Computed values

Task: estimate the r²SCAN result for a twin boundary on the (60-61) plane of WC-type TaN (remark: a lower structure may exist).
Answer: minimum N-N distance 2.73 Å, minimum N-Ta distance 2.04 Å and minimum Ta-Ta distance 2.74 Å